Formula; Space group; Case; Functional; Remark; Result; experiment
RbNbMoO6; Cm, no. 8; -; r2SCAN; -; energy of formation -2.45 eV/atom; -
Cs2PtP2; Cmcm; temperature: 300; Boltzmann equation in r²SCAN; -; mean lattice thermal conductivity in r2SCAN at 300 K 0.60 W/(m K); -
K6HgSe4; P63mc; -; r²SCAN+rVV10; -; "lowest optical vibration at Γ 41 cm⁻¹; highest vibration at Γ, with the longitudinal shift 190 cm⁻¹; mean frequency of the polar vibrations 110 cm⁻¹"; -
Be(N3)Cl; P2/c, no. 13; -; r²SCAN+rVV10; -; energy above competing phases 298 meV/atom; -
LiYbCu2P2; P-3m1, no. 164; -; r2SCAN; -; "largest atomic moment 0.39 μB; magnetisation 0.00 T; size of the spin polarisation at Fermi level 0.0 %; lead of parallel spins over the best other order -8 meV per magnetic atom"; -
Rb2KFeF6; Fm-3m; -; a symmetry test for polarity (on r²SCAN+U's structure); -; ideal switching field 0.0 MV/cm; -
Cd(SeCN)2; P21/c; gap: HSE06, wavelength: 589, thickness: 500; r2SCAN; -; theoretical Kane energy of the transition across the least direct gap 0.00 eV; -
Cs7CdBC57; Pm, no. 6; -; r2SCAN; -; energy of formation -0.06 eV/atom; -
BaMg2Se3; Immm, no. 71; -; r²SCAN+rVV10; -; theoretical band gap 1.97 eV; -
ThSbN; P4/nmm, no. 129; -; r²SCAN+rVV10, for the best-conducting or the mean polarisation; -; energy of the lowest plasmon for the best-conducting or the mean polarisation 14.76 eV; -
BiAl2Te2; P-3m1, no. 164; -; HSE06; -; theoretical least direct gap 0.87 eV; -
Ba2LaTaO6; R-3, no. 148; -; HSE06; -; net moment 0.00 μB/atom; -
radium iodide (RaI2); Fm-3m, no. 225; -; r²SCAN+rVV10; -; "density 5.35 g/cm³; cohesive energy 3.56 eV/atom"; RaI2 (BaI2 type, orthorhombic, Pnma): density 5.83 g/cm³ (X-ray diffraction)
silver dimolybdate (Ag2Mo2O7); P-1, no. 2; -; r2SCAN; -; energy of formation -1.60 eV/atom; -
LiLuMgN2; P3m1, no. 156; -; DD-r²SCANH with spin-orbit coupling; -; excess of the least direct gap over the band gap by DD-r2SCANH 0.75 eV; -
Ba3Si2O4Te3; R3m; -; r²SCAN with independent particles and G0W0's gap, where absorption reaches 1 per μm; 0.71 eV above the gap; photon energy at which absorption reaches 1 per μm 4.38 eV; -
pyrite-type MgSe2; -; -; r²SCAN+rVV10; -; static permittivity behind the polarons 9.9; -
CuSn3As4; P-43m; -; r²SCAN+rVV10; -; net moment 0.00 μB/atom; -
LiCuIn2S4; I-4; -; r2SCAN; -; "density 4.05 g/cm³; energy above competing phases 3 meV/atom"; -
Sr2ZnO2Br2; I4/mmm, no. 139; -; DD-r²SCANH with spin-orbit coupling; -; theoretical band gap 4.51 eV; -
GeNbS4; Amm2, no. 38; -; r2SCAN; -; "density 3.45 g/cm³; energy above competing phases 30 meV/atom; cohesive energy 4.47 eV/atom; states at Fermi level 0.14 per eV per atom"; -
KSn3SbTe5; R3m, no. 160; -; r²SCAN+rVV10; -; volume 33.3 Å³/atom; -
TeSe2; C2, no. 5; -; HSE06; -; theoretical band gap 1.47 eV; -
Pb2Ta3S6; R3m, no. 160; -; vdW-DF-cx; -; exfoliation energy 28.9 meV/Å²; -